1. Cs2AuInCl6 (Pmn2_1), at 4 GPa: HSE06@PBE calculated minimum vertical band gap 2.183 eV
2. LaFe3B4O12 (R32), +1.5% biaxial strain in the (0001) plane, other dimensions held: r²SCAN (remark: not the ground state; doubtful) electron band mass 7.38 m_0
3. Sn3MoSe6Te2 (Pm): rev-vdW-DF2 V/N 26 Å3/atom
4. ordered W0.5Mo0.5O3 (P2_1): HSE06@PBE calculated E_gap 2.9 eV
5. BaAl2 (Fd-3m): MACE-MPA-0 (machine-learned potential) polycrystalline P-wave velocity 4.261 km s⁻¹, S-wave velocity of the polycrystalline material 2.728 km s⁻¹, Debye temperature (elastic) 301.8 K
6. Sc3Al2InN6 (P31m), on the lattice of Ga3Al2InN6: r2SCANh calculated E_gap 4.1 eV
7. β-Ge3N4 (P63/m), +2% biaxial strain in the (0001) plane: GGA-PBE V/N 13 Å3/atom
8. ordered In0.5Ga0.5As (P3m1): PET-OMAD-S (machine-learned potential) V/N 26 Å3/atom